Compound & Case & Theory & Remark & Result \\
\hline
clean tantalum (110) surface & ordered monolayer of the thiol C11H24OS (R-SH → RS* + ½ H2, R = 11-hydroxyundecyl), coverage 4.35 molecules nm⁻², 1 per surface cell & optB88-vdW on rev-vdW-DF2 geometries & not checked against measurements & energy of reaction per attached molecule starting from the unfunctionalised substrate and the gas (negative if downhill) -3.94 eV \\
bare rutile TiO2(110) & ordered monolayer of the phosphonic acid C12H24F3O3P (R-PO(OH)2 → RPO3H* + H*, R = 12,12,12-trifluorododecyl, H* on a surface anion), 3.92 molecules per nm², 3 per cell & r2SCAN+rVV10 on rev-vdW-DF2 geometries & not checked against measurements; sensitive to the slab's thickness; not every molecule is bonded to the surface; protons moved, so the layer isn't quite the equation's product & energy of reaction per attached molecule starting from the unfunctionalised substrate and the gas (negative if downhill) -3.30 eV \\
clean aluminum (111) surface & ordered monolayer of the thiol C6H6S (R-SH → RS* + ½ H2, R = phenyl), coverage 4.15 molecules nm⁻², 2 per surface cell & BEEF-vdW on rev-vdW-DF2 geometries & not checked against measurements; a thicker slab binds a little more weakly & energy of reaction per attached molecule starting from the unfunctionalised substrate and the gas (negative if downhill) -1.10 eV \\
unmodified GaN (10$\bar{1}$0) surface & ordered monolayer of the carboxylic acid C8H8O2 (R-COOH → RCOO* + H*, R = benzyl, H* on a surface anion), coverage 3.04 molecules nm⁻², 1 per surface cell & optB88-vdW on rev-vdW-DF2 geometries & not checked against measurements & energy of reaction per attached molecule starting from the unfunctionalised substrate and the gas (negative if downhill) -4.14 eV \\
bare Ni(111) & ordered monolayer of the phosphonic acid C7H9O3P (R-PO(OH)2 → RPO3H* + ½ H2, R = benzyl), 3.85 molecules per nm², 2 per cell & rev-vdW-DF2 & not checked against measurements & energy of reaction per attached molecule starting from the unfunctionalised substrate and the gas (negative if downhill) -1.83 eV; ΔE$_{rxn}$ per unit area (vs uncoated surface + gas, negative if exothermic) -7.1 eV/nm²; bare-surface work function Φ$_{0}$ 5.37 eV \\